Simulation summary

ZnC4N6 (Pnma) | r²SCAN+rVV10 | electron mass within layers 1.2 m_e | electron density of states mass 3.8 m_e | effective density of conduction states at 300 K 1.8e+20 per cm³ | distance to the next conduction band 0.00 eV | hole mass 9.8 m_e | hole mass within layers 6.8 m_e